Computed values

When trigonal Ca₉N₂Sb₃ in #164 is calculated with r2SCAN+rVV10, the mean Bader effective charge QB of Ca is 1.31 e, the mean Bader effective charge QB of Sb is -2.25 e and the mean Bader effective charge QB of N is -2.03 e.
We ran r2SCAN+U on trigonal CdCl₆KNp in #163 and found that its mean Bader effective charge QB of K is 0.89 e, its mean Bader effective charge QB of Cd is 1.24 e, its mean Bader effective charge QB of Np is 2.13 e and its mean Bader effective charge QB of Cl is -0.71 e.
We ran r²SCAN on trigonal NaO₃RbSe in #164 and found that its mean Bader effective charge QB of Rb is 0.84 e, its mean Bader effective charge QB of Na is 0.90 e, its mean Bader effective charge QB of Se is 1.94 e and its mean Bader effective charge QB of O is -1.23 e.
When monoclinic AsSc₃Se₂ in #12 is calculated with r²SCAN, the mean Bader effective charge QB of Sc is 1.62 e, the mean Bader effective charge QB of As is -1.90 e and the mean Bader effective charge QB of Se is -1.48 e.
We ran r2SCAN+rVV10 on monoclinic MoNbTe₄ in #6 and found that its mean Bader effective charge QB of Nb is 1.20 e, its mean Bader effective charge QB of Mo is 0.67 e and its mean Bader effective charge QB of Te is -0.47 e.
When cubic Ag₃BaF₁₂Na₄ in #204 is calculated with r²SCAN, the mean Bader effective charge QB of Na is 0.89 e, the mean Bader effective charge QB of Ag is 1.21 e, the mean Bader effective charge QB of Ba is 1.74 e and the mean Bader effective charge QB of F is -0.75 e.
When Ag2SnTe3 in Cmc21 is calculated with r2SCAN+rVV10, the mean Bader effective charge QB of Ag is 0.14 e, the mean Bader effective charge QB of Sn is 0.80 e and the mean Bader effective charge QB of Te is -0.36 e.
When Ba3In2TeO9 in P-3m1 is calculated with r²SCAN, the mean Bader effective charge QB of Ba is 1.59 e, the mean Bader effective charge QB of In is 2.00 e, the mean Bader effective charge QB of Te is 3.40 e and the mean Bader effective charge QB of O is -1.35 e.